1. ordered Cs0.5K0.5InPb [P4mm]: SOGGA C44 5.28 GPa, ν_VRH 0.283, longitudinal wave velocity of the polycrystalline aggregate 2.096 km/s, vt (polycrystal) 1.153 km/s, θD from elastic constants 115.5 K
2. BaGaInS4 [P4/nbm]: hybrid DFT (HSE06) calculated VBM–CBM gap 3.46 eV
3. CsCl-type ZnMn, cell parameters taken from TaMn: r²SCAN+SOC near-Fermi-level density of states (DOS, window half-width ≈ 0.2 eV) 0.494 states/eV per atom, maximum spin magnetic moment on a single atom 3.798 μ_B, maximum magnitude of the site-projected orbital moment 0.002 μ_B [measured: unstrained Mn0.50Zn0.50 (alloy, β1, CsCl type, Pm-3m): ordered moment 3.4 μB (for Mn, canted, total Mn moment, neutron diffraction)]
4. TaNbMo2 [C2/m]: AM05 E_f -0.08 eV atom⁻¹
5. ordered Ge0.125Si0.875 [Pmm2], +2% uniaxial strain parallel to [001]: PBEsol on HSE06 bands + spin-orbit coupling (remark: doubtful) spherically averaged electron mobility μn (300 K) 705.9 cm²/(V s), longitudinal electron mobility (parallel to stress, 300 K) 1068 cm²/(V s), mean electron mobility transverse to the applied stress at 300 K 525.0 cm²/(V s), hole mobility μh at 300 K (averaged over directions) 1721 cm²/(V s), longitudinal hole mobility μh (along the stress, T = 300 K) 1649 cm²/(V s), average hole mobility perpendicular to the stress at 300 K 1757 cm²/(V s)
6. ordered W0.25Mo0.75Te2 [Imm2], +1.5% (010) biaxial strain: r²SCAN+rVV10 strain energy per atom 5.477 meV/atom, mean in-plane normal stress in the tension-positive convention 2.234 GPa
7. ZnCdSn2P2As2 [C2], +1% uniaxial strain along [001]: PET-MAD-S 1.6 (machine-learned potential) (remark: without LO-TO splitting) top zone-centre optical mode 321 cm^-1
8. BaZnOS (barium zinc oxysulfide) [P63mc]: DFT (r2SCAN) (remark: without LO-TO splitting) top zone-centre optical mode 607 cm^-1
9. Ag2InBSe4 [I-4]: DFT-PBEsol bulk modulus 66 GPa
10. HfNbC2 [Pmmn]: PBEsol+DMFT largest persistent d-electron local moment in the paramagnet 0.072 μ_B, largest unscreened (instantaneous) d-shell local moment 1.647 μ_B, m*/m_band 1.036
11. RbLiZnSe2 [I-4m2]: mBJ effective mass of electrons 0.30 m_e
12. La2NbAsO8 [I-4m2], -1% biaxial strain in the (100) plane: DFT (r2SCAN) strain energy per atom 2.795 meV/atom, mean in-plane normal stress in the tension-positive convention -2.891 GPa
13. BeCu2Br4 [I-42m]: DFT-PBEsol effective mass of electrons 0.25 m_e
14. HfSeH2 [R-3m], -1% biaxial strain in the (0001) plane: HSE06+D3 mean atomic volume 12.4 Å3/atom
15. ordered ZnS0.2Te0.8 [I-4]: SG4 static εr 11.2
16. B3NP2 [Imm2]: PET-MAD-S 1.6 (machine-learned potential) wavenumber of the lowest-lying optical phonon at the Brillouin zone centre (negative if imaginary) 313.6 cm^-1